DFT results

## dissociative (e,2e) ionization of gas-phase CoBr(CO)₃ to CO⁺ and neutral CoBr(CO)₂
ωB97M-V//ωB97X-D3(BJ) results
remark: not checked against measurements; a ground state's spin is unsure
thermochemical threshold energy at 0 K: 15.04 eV

## the gas-phase dissociative ionization e⁻ + SiI(OMe)2 → Si(OMe)2 + I⁺ + 2 e⁻
ωB97M-V//ωB97X-D3(BJ) results
remark: not checked against measurements
thermochemical threshold energy at 0 K: 11.42 eV

## the gas-phase ion-pair formation e⁻ + Co(MeCp)2 → Co(MeCp)⁺ + MeCp⁻ + e⁻
ωB97M-V//ωB97X-D3(BJ) results
remark: not checked against measurements
thermochemical threshold energy at 0 K: 8.55 eV

## dissociative electron attachment to gas-phase InCl(NH₃) giving In(NH₃)⁻ (a weakly bound complex of fragments) + Cl
r2SCAN-D4//ωB97X-D3(BJ) results
remark: not checked against measurements
thermochemical threshold energy at 0 K: 4.28 eV

## the gas-phase ion-pair formation e⁻ + CFCl2 → CFCl⁺ + Cl⁻ + e⁻
ωB97M-V//ωB97X-D3(BJ) results
remark: not checked against measurements
thermochemical threshold energy at 0 K: 9.02 eV

## gas-phase dissociative electron attachment e⁻ + GaMe2(PH3) → GaMe(PH3) + CH3⁻
CCSD(T)//ωB97X-D3(BJ) results
remark: not checked against measurements
thermochemical threshold energy at 0 K: 1.49 eV

## the gas-phase dissociative ionization e⁻ + MoHCl2 → MoCl2 + H⁺ + 2 e⁻
B2GP-PLYP-D3(BJ)//ωB97X-D3(BJ) results
remark: not checked against measurements
thermochemical threshold energy at 0 K: 15.99 eV

## the gas-phase dissociative ionization e⁻ + Hf(OMe)4(NHMe2) → Hf(OMe)4⁺ + HNMe2 + 2 e⁻
B2GP-PLYP-D3(BJ)//ωB97X-D3(BJ) results
remark: not checked against measurements
thermochemical threshold energy at 0 K: 9.99 eV

## gas-phase ion-pair formation e⁻ + MoCpCl(CO)2 → MoCp(CO)2⁺ + Cl⁻ + e⁻
B2GP-PLYP-D3(BJ)//ωB97X-D3(BJ) results
remark: not checked against measurements; a ground state's spin is unsure
thermochemical threshold energy at 0 K: 7.52 eV

## reaction SnH₂(NH₂)(g) + e⁻ → SnH(NH₂)(g) + H⁻(g)
CCSD(T)//ωB97X-D3(BJ) results
remark: not checked against measurements
thermochemical threshold energy at 0 K: 0.72 eV

## gas-phase dissociative ionization e⁻ + GaCl2(Me-amd) → GaCl(Me-amd)⁺ + Cl + 2 e⁻, Me-amd: N,N'-dimethylacetamidinato
PBE0-D3(BJ)//ωB97X-D3(BJ) results
remark: not checked against measurements
thermochemical threshold energy at 0 K: 10.51 eV

## gas-phase electron-impact dissociative ionization AlCl₂(SH) + e⁻ → Cl⁺ + AlCl(SH) + 2e⁻
PBE0-D3(BJ)//ωB97X-D3(BJ) results
remark: not checked against measurements
thermochemical threshold energy at 0 K: 17.81 eV

## gas-phase electron-impact dissociative ionization e + SiFI₃ → SiFI₂⁺ + I + 2e
r2SCAN-D4//ωB97X-D3(BJ) results
remark: not checked against measurements
thermochemical threshold energy at 0 K: 10.54 eV

## reaction TeOCl(g) + e⁻ → TeO(g) + Cl⁻(g)
B2GP-PLYP-D3(BJ)//ωB97X-D3(BJ) results
remark: not checked against measurements
thermochemical threshold energy at 0 K: -1.11 eV

## the gas-phase ion-pair formation e⁻ + C5Me5H → C9H13⁺ (SMILES CC1=C(C)C(C)=C(C)[CH]1) + CH3⁻ + e⁻, parent molecule: pentamethylcyclopentadiene
ωB97M-V//ωB97X-D3(BJ) results
remark: not checked against measurements; a ground state's spin is unsure
thermochemical threshold energy at 0 K: 9.96 eV

## the gas-phase ion-pair formation e⁻ + SnMe3(OPh) → SnMe3⁺ + OPh⁻ + e⁻
PBE0-D3(BJ)//ωB97X-D3(BJ) results
remark: not checked against measurements
thermochemical threshold energy at 0 K: 6.95 eV

## gas-phase dissociative ionization e⁻ + Sc(OMe)3 → Sc(OMe)2 + OCH3⁺ (rearranged) + 2 e⁻
B2GP-PLYP-D3(BJ)//ωB97X-D3(BJ) results
remark: not checked against measurements
thermochemical threshold energy at 0 K: 12.09 eV

## gas-phase dissociative electron attachment e⁻ + TiCpCl2 → TiCl2 + Cp⁻
r2SCAN-D4//ωB97X-D3(BJ) results
remark: not checked against measurements
thermochemical threshold energy at 0 K: 2.36 eV

## the gas-phase dissociative ionization e⁻ + TeO2F → TeO2⁺ + F + 2 e⁻
B2GP-PLYP-D3(BJ)//ωB97X-D3(BJ) results
remark: not checked against measurements
thermochemical threshold energy at 0 K: 13.08 eV

## dissociative (e,2e) ionization of gas-phase GeF₄(PH₃) to PH₃⁺ and neutral GeF₄
B2GP-PLYP-D3(BJ)//ωB97X-D3(BJ) results
remark: not checked against measurements
thermochemical threshold energy at 0 K: 9.79 eV

## gas-phase dissociative ionization e⁻ + GaCpCl2 → GaCl2 + Cp⁺ + 2 e⁻
r2SCAN-D4//ωB97X-D3(BJ) results
remark: not checked against measurements
thermochemical threshold energy at 0 K: 10.70 eV

## the gas-phase dissociative ionization e⁻ + SiOCl(OH) → SiCl(OH)⁺ + O + 2 e⁻
CCSD(T)//ωB97X-D3(BJ) results
remark: not checked against measurements
thermochemical threshold energy at 0 K: 14.98 eV

## the gas-phase dissociative electron attachment e⁻ + NbO2Cl → NbO2⁻ + Cl
B2GP-PLYP-D3(BJ)//ωB97X-D3(BJ) results
remark: not checked against measurements
thermochemical threshold energy at 0 K: 3.11 eV

## ion-pair process e⁻ + SiF(NH₃) → [SiF]⁻ + [NH₃]⁺ + e⁻ (gas phase)
PBE0-D3(BJ)//ωB97X-D3(BJ) results
remark: not checked against measurements
thermochemical threshold energy at 0 K: 9.94 eV

## gas-phase dissociative electron attachment e⁻ + GaMe(OMe)2 → Ga(OMe)2⁻ + CH3
CCSD(T)//ωB97X-D3(BJ) results
remark: not checked against measurements
thermochemical threshold energy at 0 K: 1.08 eV

## the gas-phase ion-pair formation e⁻ + OsMe2 → OsMe⁺ + CH3⁻ + e⁻
ωB97M-V//ωB97X-D3(BJ) results
remark: not checked against measurements
thermochemical threshold energy at 0 K: 10.48 eV

## the gas-phase dissociative ionization e⁻ + TaCl4(OPh) → TaCl3(OPh)⁺ + Cl + 2 e⁻
ωB97M-V//ωB97X-D3(BJ) results
remark: not checked against measurements
thermochemical threshold energy at 0 K: 10.31 eV

## reaction LaH₂(OH)(g) + e⁻ → LaH(OH)(g) + H⁻(g)
CCSD(T)//ωB97X-D3(BJ) results
remark: not checked against measurements
thermochemical threshold energy at 0 K: 2.13 eV

## gas-phase electron-impact dissociative ionization SiHF₂I + e⁻ → I⁺ + SiHF₂ + 2e⁻
r2SCAN-D4//ωB97X-D3(BJ) results
remark: not checked against measurements
thermochemical threshold energy at 0 K: 13.66 eV

## gas-phase dissociative electron attachment e⁻ + S(OH)(OEt) → S(OEt)⁻ + OH
CCSD(T)//ωB97X-D3(BJ) results
remark: not checked against measurements
thermochemical threshold energy at 0 K: 1.42 eV

## NH₂⁻ + SiF(NH₂) fragmentation channel in DEA to gaseous SiF(NH₂)₂
B2GP-PLYP-D3(BJ)//ωB97X-D3(BJ) results
remark: not checked against measurements
thermochemical threshold energy at 0 K: 1.86 eV

## dipolar dissociation (DD) channel e⁻ + SnHF₂ → H⁻ + [SnF₂]⁺ + e⁻ (gas phase)
B2GP-PLYP-D3(BJ)//ωB97X-D3(BJ) results
remark: not checked against measurements
thermochemical threshold energy at 0 K: 11.30 eV